DFT results

Pd3CuIn4 [Im-3m], (321) surface by DFT (r2SCAN) → surface energy σ 0.92 J/m2
monoclinic Ge5 N4 Sr7 [P2_1/m, No. 11], (20-1) slab by r2SCAN+rVV10 → surface energy σ 0.86 J/m2
BeSiO3 [Ibam], (121) surface by DFT (r2SCAN) → surface energy σ 1.59 J/m2
monoclinic Ba1 La1 O9 Si3 Tl1 [Cc, No. 9], (11-1) slab by DFT (r2SCAN) → surface energy σ 0.78 J/m2
trigonal Al2 Cu2 Li5 [P-3m1, No. 164], (0001) slab by DFT (r2SCAN) → surface energy σ 0.61 J/m2
orthorhombic Al1 Gd1 Nb2 O6 [Ima2, No. 46], (010) slab by DFT (r2SCAN) → surface energy σ 1.73 J/m2
LiCr(SeO3)2 [P3], (0001) surface by r2SCAN+U (remark: may be polar) → surface energy σ 0.87 J/m2
trigonal Co4 Ga2 O9 [P-3c1, No. 165], (01-12) slab, without spin polarization by DFT (r2SCAN) → surface energy σ 1.68 J/m2
monoclinic Ac2 O7 Si2 [P2_1/c, No. 14], (010) slab by DFT (r2SCAN) → surface energy σ 0.93 J/m2
Ti4Nb2GaAlH2 [I4/mmm], (101) surface by DFT (PBEsol) → surface energy σ 2.06 J/m2
orthorhombic Cu7 Li2 Nb1 Te12 V2 [Cmm2, No. 35], (111) slab by DFT (r2SCAN) → surface energy σ 0.41 J/m2
Re2IrAl2 [I4/mmm], (001) surface by DFT (r2SCAN) → surface energy σ 2.93 J/m2
rosickyite (S), (11-1) slab by r2SCAN+rVV10 → surface energy σ 0.13 J/m2
Cs4Hg3ZnIn4Te12 [C2/c], (001) surface by DFT (r2SCAN) → surface energy σ 0.15 J/m2
tetragonal ordered ScGa0.5Al2.5 [P4/mmm, No. 123], (113) slab by DFT (r2SCAN) → surface energy σ 1.37 J/m2
NbRe4N3 [P-6m2], (0001) surface by DFT (r2SCAN) → surface energy σ 1.31 J/m2
MgGe4Te5 [R-3m], (10-17) surface by r2SCAN+rVV10 (remark: perhaps lowered by a distortion) → surface energy σ 0.39 J/m2
hexagonal B3 Be1 O2 Sc4 [P-6m2, No. 187], (0001) slab by DFT (r2SCAN) → surface energy σ 1.70 J/m2
monoclinic Ac1 O3 Tl1 [P2_1/m, No. 11], (10-2) slab by DFT (r2SCAN) → surface energy σ 0.60 J/m2
trigonal Cu2 P2 Th1 [P-3m1, No. 164], (0001) slab by DFT (r2SCAN) → surface energy σ 0.64 J/m2
monoclinic Na4 O1 Pd2 [C2/c, No. 15], (041) slab by DFT (PBEsol) → surface energy σ 0.46 J/m2
chalcopyrite CuGaS2, (111) slab by DFT (r2SCAN) (remark: may be polar) → surface energy σ 0.74 J/m2
monoclinic Hg1 O4 Pd1 Zn2 [P2/m, No. 10], (001) slab by DFT (r2SCAN) → surface energy σ 0.26 J/m2
tetragonal CrB [I41/amd], (001) surface, no spin by DFT (PBEsol) → surface energy σ 3.67 J/m2